DFT results

Calculations on the (11-20) facet of trigonal CdZn2SSe2 (P3m1) (thickness t = 4.0 Å) with PBEsol yield a conduction band minimum below the vacuum level of 3.6 eV.
Calculations on the (10-10) facet of trigonal BaCa2F6 (P-3m1) (thickness t = 10.5 Å) with PBEsol yield a conduction band minimum below the vacuum level of 1.2 eV.